crystal & system & method & remark & zero-point vibrational energy [eV] \\
\hline
gaseous PtCl2(tmeda)⁻ & doublet, in loosely held pieces, anion of: dichloro(tetramethylethylenediamine)platinum & ωB97X-D3(BJ) & - & 6.165 \\
gaseous Mn(CF3)(CO)4 & name: tetracarbonyl(trifluoromethyl)manganese & ωB97X-D3(BJ) & - & 1.310 \\
gaseous Y(OH)(OEt)2 & name: diethoxo(hydroxo)yttrium & ωB97X-D3(BJ) & - & 4.141 \\
gaseous SiF3(iPr-amd) & name: (N,N'-diisopropylacetamidinato)trifluorosilane & ωB97X-D3(BJ) & - & 6.995 \\
gaseous Se(NH2)(NHtBu) & name: amido(tert-butylamido)selenium & ωB97X-D3(BJ) & - & 4.521 \\
gaseous Ti(OMe)4(AsH3)⁺ & doublet, in loosely held pieces, cation of: (arsine)tetramethoxotitanium & ωB97X-D3(BJ) & - & 5.291 \\
gaseous Mo(C2Me2)(CO)5⁺ & doublet, cation of: (2-butyne)pentacarbonylmolybdenum & ωB97X-D3(BJ) & - & 3.484 \\
gaseous As(NEt2)2(OH)⁻ & doublet, anion of: bis(diethylamino)(hydroxy)arsine & ωB97X-D3(BJ) & the ion is at best metastable & 7.885 \\
gaseous CoCp(CO)(py) & name: carbonyl(cyclopentadienyl)(pyridine)cobalt & ωB97X-D3(BJ) & a ground state's spin is unsure & 4.981 \\
gaseous MgCp(OSiMe3)⁻ & doublet, anion of: (cyclopentadienyl)(trimethylsiloxo)magnesium & ωB97X-D3(BJ) & - & 5.396 \\
gaseous TePhCl & name: chloro(phenyl)tellurium & ωB97X-D3(BJ) & - & 2.521 \\
gaseous CoCp(chd)⁺ & doublet, cation of: (1,3-cyclohexadiene)(cyclopentadienyl)cobalt & ωB97X-D3(BJ) & - & 5.784 \\
gaseous Zr(NHtBu)(OMe)3⁻ & doublet, anion of: (tert-butylamido)trimethoxozirconium & ωB97X-D3(BJ) & the ion is at best metastable & 7.071 \\
gaseous PtCp2⁻ & doublet, rearranged, anion of: bis(cyclopentadienyl)platinum & ωB97X-D3(BJ) & - & 4.461 \\
gaseous As(NH2)(OtBu)2⁻ & doublet, anion of: aminobis(tert-butoxy)arsine & ωB97X-D3(BJ) & the ion is at best metastable & 7.509 \\
gaseous WCl5(NEt2) & name: pentachloro(diethylamido)tungsten & ωB97X-D3(BJ) & - & 4.031 \\